DFT (r2SCAN) run on NaSr3NbO6 (space group R-3c) finished: theoretical energy gap = 3.90 eV
DFT (r2SCAN) run on orthorhombic Ca-Pt-Sn compound Ca2Pt3Sn5 (space group Pnma), (101) surface finished: surface energy σ = 0.88 J m-2
RPBE run on hexagonal zirconium niobium boride (Zr2NbB6) (space group P6/mmm), (10-13) surface finished: adsorption energy of intact H2 (RPBE) = -0.17 eV
G0W0@r²SCAN (with r²SCAN's spin-orbit coupling added) run on monoclinic mercury indium selenide (HgIn2Se3) (space group C2/m) finished: theoretical smallest direct gap from G0W0 with spin-orbit coupling = 2.20 eV, theoretical difference between the direct and fundamental band gaps (G0W0+SOC) = 0.08 eV
r²SCAN+rVV10 run on perovskite BaZrS3 (space group Pnma) finished: E_form = -2.16 eV atom⁻¹
DFT (r2SCAN) run on Co32Ge8Si24B (space group Cm), no spin finished: E_form = -0.28 eV atom⁻¹
DFT (r2SCAN) run on tetragonal Pd-Au-Ga compound Pd4Au3Ga (space group I4/mmm), (100) surface finished: WF = 5.05 eV
DFT (r2SCAN) run on cubic Ca-Ni-Ga compound Ca3Ni4Ga4 (space group I-43m) finished: average formation energy E_f for a vacancy set = 1.45 eV
DFT (r2SCAN) run on rhombohedral iron cobalt germanide (Fe5Co4Ge) (space group R-3m) finished: Wulff-averaged surface energy = 2.48 J m-2, flatness of the equilibrium crystal shape = 1.08, particle elongation (Gibbs–Wulff construction) = 1, sphericity (Wulff construction) = 0.96, formation energy at a particle size of 5 nm = 0.040 eV atom⁻¹
r²SCAN+rVV10 run on pilsenite (Bi4Te3) (space group R-3m), (10-14) surface finished: WF = 4.38 eV
DFT (r2SCAN) run on orthorhombic zirconium iridium nitride (Zr3IrN) (space group Cmcm) finished: total magnetic moment per atom = 0.00 μ_B/atom
DFT-PBEsol run on triclinic lanthanum gold bismuth arsenide (La11Au12Bi16As) (space group P1) finished: total magnetic moment per atom = 0.00 μ_B/atom